Simulation summary

monoclinic O1 Sb4 Sn6 Te1 (Cm, #8) / DFT (r2SCAN) / net magnetic moment 0.00 μB/atom
orthorhombic Mn1 O4 Sc2 (Cmcm, #63) / r2SCAN+U / net magnetic moment 0.00 μB/atom
CuBe2P2N5 (C2221) / DFT (r2SCAN) / net magnetic moment 0.00 μB/atom
tetragonal K2 Sn1 Te4 Zn1 (I-42m, #121) / r2SCAN+rVV10 / net magnetic moment 0.00 μB/atom
monoclinic Au3 B1 Fe2 (P21/m, #11) / DFT (r2SCAN) (remark: the magnetic order is undecided) / net magnetic moment 0.87 μB/atom
hexagonal Ga3 Pt1 Sr2 (P-6m2, #187) / DFT (r2SCAN) / net magnetic moment 0.00 μB/atom
orthorhombic P4 Sc3 Zr1 (Cmmm, #65) / DFT (r2SCAN) / net magnetic moment 0.00 μB/atom
LaAgBi22Al8O48 (Pm) / r2SCANh / net magnetic moment 0.00 μB/atom